non-crystalline In–Ga–Zn oxide with [In]:[Ga]:[Zn] = 2:1:2, metal with a share of the trapped electrons at an O vacancy holding one H (charge -1; with two electrons trapped on metals) by r2SCAN ΔSCF (remark: not checked against measurements; a learned potential made the glass; most sites may ionize in a larger cell; some sites aren't minima in HSE06; some sites include a lasting rearrangement of the glass; most sites are probably less stable than at charge +1) => scatter (1σ) of the core-level Ga 2p binding-energy shift (over 8 sites where that is Ga) 0.13 eV, scatter (1σ) of the core-level In 3d binding-energy shift (over 28 sites where that is In) 0.21 eV